DFT results

orthorhombic Ta₄SiTe₄ in #55, neutral Si vacancy, Si-rich growth conditions
functional: r²SCAN+rVV10
unrelaxed formation energy: 5.40 eV
change of net moment: 0.0 μB

hexagonal Mn₅Si₃, neutral Si vacancy, Si-rich growth conditions
functional: r2SCAN
unrelaxed formation energy: 2.80 eV
change of net moment: 1.9 μB

L10 GaMn, neutral Mn vacancy, Mn-rich growth conditions
functional: r2SCAN
unrelaxed formation energy: 1.01 eV
change of net moment: 3.4 μB

antiperovskite Mn3PdN in Pm-3m, neutral Pd vacancy, Pd-rich
functional: r2SCAN
unrelaxed formation energy: 2.33 eV
change of net moment: 0.6 μB

monoclinic Al₂Te₅ in #12, neutral Te vacancy, 4i site at (0.41, 0, 0.12), Te-rich conditions
functional: r²SCAN+rVV10
unrelaxed formation energy: 2.36 eV
change of net moment: 0.0 μB

hexagonal ZnYGe in #194, neutral Y vacancy, 2b position, fractional coordinates (0, 0, 0.25), yttrium-rich conditions
functional: r2SCAN
unrelaxed formation energy: 3.89 eV

rhombohedral SrAl₂O₇B₂ in #167, neutral O vacancy, 6a site (0, 0, 0.25), O-rich conditions
functional: r2SCAN
unrelaxed formation energy: 6.58 eV
change of net moment: 0.0 μB

YCu2Ge2 in I4/mmm, neutral Cu vacancy, Cu-rich
functional: r2SCAN
unrelaxed formation energy: 0.82 eV
change of net moment: 0.0 μB

LiNbO3-type zinc metastannate in #161, neutral Zn vacancy, Zn-rich growth conditions
functional: r2SCAN
unrelaxed formation energy: 7.11 eV
change of net moment: 2 μB

chalcopyrite ZnSiSb₂, neutral Sb vacancy, Sb-rich growth conditions
functional: r²SCAN+rVV10
remark: ends as Zn on Sb's site beside a vacancy of Zn
unrelaxed formation energy: 3.34 eV

tetragonal trinickel phosphide, neutral Ni vacancy, 8g position, fractional coordinates 0.03, 0.13, 0.23, Ni-rich chemical potential
functional: r2SCAN
unrelaxed formation energy: 0.82 eV
change of net moment: 0.0 μB

tetragonal ZnCdTe₂ in #115, neutral Zn vacancy, Zn-rich growth conditions
functional: r²SCAN+rVV10
unrelaxed formation energy: 2.83 eV
change of net moment: 0.0 μB

cubic InCu₂La in #225, neutral Cu vacancy, Cu-rich growth conditions
functional: r2SCAN
unrelaxed formation energy: 0.10 eV
change of net moment: 0.0 μB

rhombohedral IrCo₃Th₈Se₄ in #166, neutral Ir vacancy, Ir-rich growth conditions
functional: r²SCAN+rVV10
unrelaxed formation energy: 3.18 eV
change of net moment: 0.0 μB

La4MgIr in F-43m, neutral Ir vacancy, Ir-rich
functional: r2SCAN
unrelaxed formation energy: 2.89 eV
change of net moment: 0.0 μB

3R β-copper(I) thiocyanate in #160, neutral Cu vacancy, Cu-rich growth conditions
functional: r2SCAN
unrelaxed formation energy: 0.58 eV